Computed values

According to derived from HSE06, and from the study of self-trapping (r²SCAN, with the carrier's self-interaction removed), with any spin-orbit correction, Mg$_2$TiO$_4$ in P4$_3$22, no. 95 has a calculated band gap (including any spin-orbit correction) minus the self-trapped hole level depth of 2.99 eV.
At the DFT (r2SCAN) level, the (012) surface plane of Ni$_3$PdGe$_4$ in P2$_1$/m, no. 11 shows an adsorption energy of intact H$_2$O (r²SCAN) of -0.28 eV.
At the DFT (r2SCAN) level, the (31-1) surface of Ta6NbW3 in P21/m shows a γ$_{surf}$ of 2.81 J m-2.
At the DFT (r2SCAN) level, KPrMo2O8 in I-4 shows an atomic volume of 14.6 Å³/atom.